Computed values

r²SCAN run on rearranged form of bare monoclinic HfO2(001), then modified (O replaced by 2 Cl: 5.7 per nm²), recoil ejection of HfCl4 from the surface, kick along the outward normal to the group HfCl4 as a whole with ligands that it shared with its neighbours, which has 2 Hf-O and 3 Cl-Hf bonds to the surface and whose Hf lies 2.26 Å below the highest atom, 1.06 nm² cell at 0 K finished: mean Bader charge of the O bonded to it (before the kick) = -1.25 e